Computed values

Sr2NiTeO6 (I4/m); MS2 (remark: not the ground state); net magnetic moment: 0.2 μB/atom
Co3PtNiSi5 (P4mm); DFT-PBE; net magnetic moment: 0.2 μB/atom